| Compound | System | Theory | Remark | Direct multiphonon electron capture cross-section at 300 K, charge state +1 [cm²] |
|---|---|---|---|---|
| 4H-silicon carbide | As–H defect pair (As$_\text{Si}$–H$_\text{i}$), cubic-like Si lattice site (k), N↑ − N↓ = 1 at charge +1 and 0 at charge 0 (moments in μB), local-minimum but not lowest-energy structure at charge 0 | r²SCAN + one-dimensional multiphonon theory with HSE06 coupling | one charge is never the lowest (negative U); other routes probably dominate; such values missed their lab check badly, and real capture can be far faster | 6.5e-18 |